DFT results

* K2TeBr4I2 (C2/m): PET-OMAD-S+D3(BJ) (machine-learned potential) atomic volume 33.1 Å³/atom
* Ga3AlAsSb3 (Pmm2): GGA-PBEsol polycrystalline transverse sound velocity 2.527 km/s, Debye temperature from elastic constants 278.4 K
* Al2SSe2 (Cc), +1% equibiaxial strain in (010): GGA-PBEsol atomic volume 24.0 Å³/atom
* InGaTeS2 (Cmc21): r²SCAN+D3(BJ) directional harmonic mean hole mass ⟨1/mh*⟩⁻¹ 0.579 m_0, highest phonon frequency at q = 0 for the cell used in the calculation 381.3 1/cm, energy of mixing ΔE_mix (reference states: InGaTe3 and InGaS3, both in space group Cmc21) 4.392 meV/atom
* Na2ScInCl6 (R3): GGA-PBEsol ε(0) 10.5
* Ti2N2O (I4/mmm): TM calculated minimum vertical band gap 1.143 eV
* Y3Pt2Zn (P4/mmm): HISS atomic volume 21.6 Å³/atom
* SrCa3Rh (Pm-3m): r2SCAN meta-GGA formation energy from the elements -0.21 eV per atom